First-principles data

Mo2C (Pbcn), interstitial Cr atom (Cr_i) | RPBE on r2SCAN geometries (remark: not checked against measurements) | Cr defect formation energy (reference: elemental bulk Cr) 4.23 eV
TaN (P-6m2), Na substituting for Ta (Na_Ta), element-rich limits at μ_i = μ_i(pure element) or where a vacancy formation energy reaches zero, other compounds neglected | RPBE on r2SCAN geometries (remark: not checked against measurements; a structure wasn't relaxed in its final electronic state) | solution energy of Na under Ta-rich conditions, relative to bulk Na 3.62 eV | solution energy of Na under N-rich conditions, relative to bulk Na 1.73 eV
TiSi2O6 in the amorphous state, one Cl2 molecule, energetically preferred site in one glass model, centered 2.7 Å from the nearest atom of the unperturbed network, closest approach Cl–Ti at 2.76 Å | PBE0-D3(BJ) on r2SCAN+rVV10 geometries (remark: not checked against measurements; a learned potential made the glass; bonds of the glass change; for the intact gas, which may also react with the glass; counted from a lower form of the glass) | incorporation energy relative to the isolated gas species (negative if bound) 0.11 eV
gold interstitial in amorphous HfSiO4, net charge +2, Fermi energy at midgap, cell average over ground-state sites | DD-PBE0 on r2SCAN geometries (remark: not checked against measurements; a learned potential made the glass) | formation energy with μ_Au set to the energy of an isolated Au atom 0.23 eV
Ti2AlC (P6_3/mmc), N bound to the C vacancy, N uptake from NH3 with H2 evolution, at a site bordered by 6 Ti, counting the cost of creating the vacancy by moving one C to its elemental phase | RPBE on rescaled r2SCAN geometries (remark: not checked against measurements) | E_sol (no ZPE) -0.71 eV | ZPE-corrected solution energy (ZPE from r2SCAN) -1.11 eV
TiC (Fm-3m), Cl bound to the Ti vacancy, Cl in V_Ti (5 Ti, 6 C nearby), displaced host C, solution energy with vacancy formation, Cl from HCl, H2 released, μ_Ti = elemental Ti | PBEsol on rescaled r2SCAN geometries (remark: not checked against measurements) | E_sol (no ZPE) 6.19 eV | ZPE-corrected solution energy (ZPE from r2SCAN) 6.21 eV
silver interstitial in amorphous Si2N2O, net charge +1, Fermi energy at midgap, cell average over ground-state sites | r2SCAN (remark: not checked against measurements; a learned potential made the glass; the guest binds to a flaw of the glass in some cells) | E_sol vs. bulk Ag 1.66 eV | formation energy with μ_Ag set to the energy of an isolated Ag atom -1.21 eV
Nb4N3 (I4/mmm), Ga on Nb's site, the lowest of the inequivalent sites, rich limits set by the pure elements or spontaneous vacancies, ignoring other compounds | optB86b-vdW on r2SCAN geometries (remark: not checked against measurements) | solution energy of Ga under Nb-rich conditions, relative to bulk Ga 2.67 eV | solution energy of Ga under N-rich conditions, relative to bulk Ga 0.66 eV
Nb (Im-3m), interstitial F atom (F_i), ground-state site, F–Nb coordination number 6, fluorine uptake from HF with H2 evolution | RPBE on rescaled r2SCAN geometries (remark: not checked against measurements) | E_sol (no ZPE) 1.30 eV | ZPE-corrected solution energy (ZPE from r2SCAN) 1.25 eV
RhSi (Pnma), V on Si's site | r2SCAN (remark: not checked against measurements) | heat of solution of vanadium (references: bulk V and bulk Si) 2.13 eV
Pt (Fm-3m), I–vacancy complex, vacancy creation plus I insertion beside 12 Pt, HI dissociating to supply I and give off H2 | RPBE on rescaled r2SCAN geometries (remark: not checked against measurements; run without spin, though r2SCAN would give the crystal moments) | E_sol (no ZPE) 2.56 eV | ZPE-corrected solution energy (ZPE from r2SCAN) 2.57 eV
AuAl2 (Fm-3m), Re substituting for Au (Re_Au) | PBEsol on r2SCAN geometries (remark: not checked against measurements) | heat of solution of rhenium (references: bulk Re and bulk Au) 2.23 eV
TaC (Fm-3m), Ga on Ta's site | RPBE on r2SCAN geometries (remark: not checked against measurements) | heat of solution of gallium (references: bulk Ga and bulk Ta) 3.77 eV
Ni3Si (Pm-3m), Br bound to the Si vacancy, bromine absorbed from gaseous Br2 at a site bordered by 12 Ni, counting the cost of creating the vacancy by moving one Si to its elemental phase | PBEsol on rescaled r2SCAN geometries (remark: not checked against measurements) | E_sol (no ZPE) 4.57 eV | ZPE-corrected solution energy (ZPE from r2SCAN) 4.59 eV
Co (P63/mmc), He trapped at a vacancy, ferromagnetic, He next to 12 Co, including the vacancy's formation, He taken from He gas | RPBE (remark: not checked against measurements) | E_sol (no ZPE) 4.02 eV | ZPE-corrected solution energy 4.09 eV
NbAl3 (I4/mmm), Ru substituting for Nb (Ru_Nb), element-rich limits at μ_i = μ_i(pure element) or where a vacancy formation energy reaches zero, other compounds neglected | RPBE on r2SCAN geometries (remark: not checked against measurements) | solution energy of Ru under Nb-rich conditions, relative to bulk Ru 0.55 eV | solution energy of Ru under Al-rich conditions, relative to bulk Ru -1.12 eV